Simulation summary

Crystal; Case; Theory; Remark; BE(Mo 3d5/2) relative to the Fermi edge with single-line experimental calibration [eV]; Mo 3d5/2 chemical shift referenced to the substrate's own Mo 3d5/2 line [eV]
bare Mo(110) surface; "surface Mo atom (bonded to 10 Mo, and to 2 Cl and W of the adsorbate; 0.2 Å above the adsorbate-free surface's top heavy atom) beside reacted WCl6 (split into Cl2W (on Mo) and 4 × Cl (on Mo)), coverage 0.89 × 10¹⁴ cm⁻²"; RPBE ΔSCF on r²SCAN+rVV10 geometries; "its lab check passed, but had no case like this; other products may be lower"; 227.85; -0.04